Formula & Space group & System & Functional & Remark & Energy of the true interstitial above the lowest form, where it takes a host atom's site [eV] \\
\hline
TiTaN2 & I41/amd & Si migration by the interstitial mechanism, an ordered alloy & PBEsol on r2SCAN geometries & not checked against measurements & 0.00 \\
hexagonal VN & P-6m2 & silver hopping between interstitial positions & PBEsol on r2SCAN geometries & not checked against measurements & 0.89 \\